Calculated properties

ordered InP0.5Sb0.5(1 0 0) surface (Ima2, No. 46), 10.9-Å-thick slab by r2SCAN -> surface energy 0.5 J/m²
SnTe3(1 0 0) surface (P4/nmm, No. 129), 8.8-Å-thick slab by r2SCAN+SOC (remark: doubtful: it includes the strain energy of another functional's geometry) -> surface energy 0.2 J/m²